Simulation summary

intermetallic LaMg4Zn2 (P4_2/mnm) was studied in r²SCAN, where its colour CIELAB (L*) equals 88, its colour CIELAB (a*) equals -1, its colour CIELAB (b*) equals 8 and its colour CIELAB (C*) equals 8.

Within HSE06, Ca2MnRuO6 (P21/c) is found to have a calculated band gap of 0.00 eV.

La2RuCu3 (Cm) was studied in r²SCAN, where its elastic constant (C44) equals 21.9 GPa, its elastic constant (C55) equals 14.3 GPa, its elastic constant (C66) equals 14.9 GPa, its elastic constant (C15) equals 17.0 GPa, its elastic constant (C25) equals 12.5 GPa and its elastic constant (C35) equals 2.2 GPa.

Within r²SCAN, RbYbHfF7 (Cmcm) is found to have a states at the Fermi level per eV per atom of its element (Yb 5d) of 0.002, a states at the Fermi level per eV per atom of its element (Yb 4f) of 0.94, a states at the Fermi level per eV per atom of its element (Hf 5d) of 0.001 and a states at the Fermi level per eV per atom of its element (F 2p) of 0.001.

francium copper aluminum fluoride (FrCuAlF6) (Imma) was studied in r²SCAN shifted to the HSE06 gap, where its onset of direct absorption at 1 per μm equals 5.40 eV, its calculated onset above band gap equals 0.75 eV, its onset of direct absorption at 10 per μm equals 6.28 eV, its direct absorption at 589 nm equals 0.00 per μm and its efficiency of an ideal solar cell 0.5 μm thick by direct absorption equals 0.0 %.

intermetallic Co4In (I4/m) was studied in r²SCAN, where its quadrupole coupling size (In) equals 2.47 MHz and its highest NQR line (In) equals 0.412 MHz.

Within r²SCAN+U, cesium plutonium bromide (Cs2PuBr6) (Fm-3m) is found to have an energy above hull of 0.0 meV/atom and a density of 4.71 g/cm³.

intermetallic BaAg2Au2 (I4/mmm) was studied in r²SCAN, where its absorption of a small sphere in water (400 to 700 nm) equals 35 μm²/μm³ and its absorption of a small sphere in water (700 to 1350 nm) equals 8.4 μm²/μm³.

Within r²SCAN, potassium cobalt rhodium selenide (K3CoRh2Se6) (C2/m) is found to have an electrons per atom (filled shells, K 3p) of 6.0, a band centre from the valence band top (filled shells, K 3p) of -14.46 eV, an electrons per atom (filled shells, Co 3d) of 7.7, a band centre from the valence band top (filled shells, Co 3d) of -1.26 eV, an electrons per atom (filled shells, Rh 4d) of 8.0 and a band centre from the valence band top (filled shells, Rh 4d) of -2.14 eV.

zirconium niobium boride (ZrNb2B6) (P6/mmm) was studied in r²SCAN, where its quadrupole coupling size (Nb) equals 41.8 MHz, its highest NQR line (Nb) equals 6.96 MHz, its field gradient Vzz (B) equals -0.20 ×10²¹ V/m², its field gradient's asymmetry (B) equals 0.15, its quadrupole coupling size (B) equals 0.197 MHz and its highest NQR line (B) equals 0.099 MHz.

Within r²SCAN, intermetallic Li2CdSn (F-43m) is found to have a permittivity at 633 nm (ε1) of 14 and a permittivity at 633 nm (ε2) of 24.

calcium copper phosphide (Ca4Cu5P6) (Cmcm) was studied in r²SCAN, where its electrons per atom (filled shells, Cu 3d) equals 9.7, its band centre from the Fermi level (filled shells, Cu 3d) equals -3.10 eV, its electrons per atom (filled shells, P 3p) equals 4.4 and its band centre from the Fermi level (filled shells, P 3p) equals -3.08 eV.